Simulation summary

When the reaction O-AlMeCl* + H2O2 → O-AlCl(OMe)* + H2O (oxidant's insertion; following O-H* + AlMe2Cl → O-AlMeCl* + CH4; the grafted Al is bonded to one O and one OH of the surface) on hydroxylated α-cristobalite SiO2(101) (single silanols, 4.9 OH/nm²) (in-plane supercell area of 1.63 nm²) is calculated with r2SCAN+rVV10, the product bond length r(Al–O) for the newly formed bond is 1.69 Å and the product bond length r(C–O) for the newly formed bond is 1.41 Å.